Simulation summary

At the PBEsol+SOC level, a neutral missing iodine atom in ZnCu$_2$I$_4$ (space group I-42m) (35-atom supercell) shows a net spin magnetization integrated over the cell of 0.993 Bohr magnetons, a maximum local spin moment of 0.251 Bohr magnetons and a maximum magnitude of the site-projected orbital moment of 0.005 Bohr magnetons. According to PBEsol, a neutral Ag vacancy in NaAgF2 (space group P63/mmc) (32-atom cell) has a net spin magnetization integrated over the cell of 1.001 Bohr magnetons and a maximum local spin moment of 0.435 Bohr magnetons. According to PBEsol, an iridium substitutional on germanium in Ge$_2$N$_2$O (space group Cm) (1 out of 12) (remark: doubtful: it relaxed to a cell whose proportions differ from the given one's by over 8%) has a net spin magnetization integrated over the cell of 1 Bohr magnetons and a maximum local spin moment of 0.384 Bohr magnetons. At the r2SCAN level, a strontium substitutional on rubidium in vacancy-ordered double perovskite PtRb$_2$Cl$_6$ (1 out of 8) (remark: doubtful) shows a net spin magnetization integrated over the cell of 0.250 Bohr magnetons and a maximum local spin moment of 0.033 Bohr magnetons. At the HSE12s level, a boron substitutional on nitrogen in antiperovskite CuCo$_3$N (1 out of 8) shows a net spin magnetization integrated over the cell of 47.44 Bohr magnetons and a maximum local spin moment of 2.127 Bohr magnetons. According to vdW-DF2, a substitutional Bi impurity at the Zn site in KZnB₃O₆ (space group P-1, triclinic) (1/4 substitution) has a net spin magnetization integrated over the cell of 1 Bohr magnetons. At the PBEsol level, Al substituting for V in TaVO5 (space group Pnma) (1 in 4) (remark: doubtful: the cell isn't fully relaxed) shows a net spin magnetization integrated over the cell of 1.5 Bohr magnetons and a maximum local spin moment of 0.230 Bohr magnetons. At the r2SCAN+D3(BJ) level, a neutral In-on-Te antisite in InGa3TeSe3 (space group P3m1) (32-atom cell) (remark: doubtful: the moment doesn't fit the electron count, so bands are partly filled on this k-mesh) shows a net spin magnetization integrated over the cell of 0.778 Bohr magnetons and a maximum local spin moment of 0.117 Bohr magnetons. According to r2SCAN, a chromium substitutional on nickel in OsTl$_2$NiO$_6$ (space group Fm-3m) (1 out of 4) (remark: not the ground state; doubtful) has a net spin magnetization integrated over the cell of 10 Bohr magnetons. At the HISS level, Cr substituting for V (site 2 of 4) in CaV4O10 (space group Pm) (1 in 8) shows a net spin magnetization integrated over the cell of 1 Bohr magnetons and a maximum local spin moment of 0.968 Bohr magnetons. According to HSE06, a neutral Cs vacancy in CsKO2 (space group C2/c) (32-atom cell) has a net spin magnetization integrated over the cell of 1 Bohr magnetons. According to PBEsol, a tantalum substitutional on molybdenum (site 2 of 2) in MoCa$_3$O$_6$ (space group R-3) (1 out of 4) has a net spin magnetization integrated over the cell of 1 Bohr magnetons and a maximum local spin moment of 0.095 Bohr magnetons. At the PBEsol level, a fluorine substitutional on oxygen (next to 3 Na, 2 Ni and 1 Pb) in PbNiNa$_2$O$_4$ (space group P2/m) (25% F substitution) (remark: doubtful) shows a net spin magnetization integrated over the cell of 0.000 Bohr magnetons and a maximum local spin moment of 0.000 Bohr magnetons. At the r2SCAN level, a neutral missing iron atom in Fe$_2$SrBa$_3$O$_9$ (space group P-3m1) (45-atom supercell) (remark: not the ground state) shows a net spin magnetization integrated over the cell of 20 Bohr magnetons and a maximum local spin moment of 2.422 Bohr magnetons. According to PBEsol, a neutral missing chlorine atom (site 1 of 2) in CoZr$_6$Cl$_{15}$ (space group Im-3m) (44-atom supercell) (remark: doubtful: the moment doesn't fit the electron count, so bands are partly filled on this k-mesh) has a net spin magnetization integrated over the cell of 0.743 Bohr magnetons and a maximum local spin moment of 0.321 Bohr magnetons. According to r2SCAN, a neutral gold-on-selenium antisite defect (next to 2 Cr and 1 Se) in AuCrSe$_4$ (space group P2/m) (24-atom supercell) (remark: doubtful: the moment doesn't fit the electron count, so bands are partly filled on this k-mesh) has a net spin magnetization integrated over the cell of 0.715 Bohr magnetons and a maximum local spin moment of 3.142 Bohr magnetons. At the r2SCAN level, Te substituting for Nb in tetragonal YNbO4 (space group I41/a) (1 in 10) shows a net spin magnetization integrated over the cell of 1 Bohr magnetons and a maximum local spin moment of 0.167 Bohr magnetons. According to HLE16, a nickel substitutional on zinc in chalcopyrite ZnSiAs$_2$ (1 out of 8) has a net spin magnetization integrated over the cell of 1.924 Bohr magnetons and a maximum local spin moment of 0.856 Bohr magnetons. At the PBEsol level, a germanium substitutional on indium in a sheet of InSbO$_3$ (1 out of 6) shows a net spin magnetization integrated over the cell of 1 Bohr magnetons and a maximum local spin moment of 0.268 Bohr magnetons. At the r2SCAN level, a manganese substitutional on vanadium in VTiO$_3$ (space group R3c) (1 out of 8) shows a net spin magnetization integrated over the cell of 2 Bohr magnetons and a maximum local spin moment of 4.356 Bohr magnetons. According to r2SCAN, Al substituting for Zn in CsRb3Zn2Sn2 (space group Pm) (1 in 8) has a net spin magnetization integrated over the cell of 1 Bohr magnetons and a maximum local spin moment of 0.119 Bohr magnetons. At the DD-RSH-CAM level, a chlorine substitutional on selenium (site 3 of 7) in ordered In$_{0.125}$Ga$_{0.875}$Te$_{0.125}$Se$_{0.875}$ (space group P3m1) (1 out of 21) (remark: doubtful) shows a net spin magnetization integrated over the cell of 1 Bohr magnetons. According to PBEsol, a neutral Si vacancy in Li2SiO3 (space group Cmc21) (36-atom cell) has a net spin magnetization integrated over the cell of 2 Bohr magnetons. According to CAM-B3LYP, a neutral missing thallium atom in InTlNa$_2$S$_4$ (space group P2/m) (32-atom supercell) has a net spin magnetization integrated over the cell of 3 Bohr magnetons and a maximum local spin moment of 0.302 Bohr magnetons.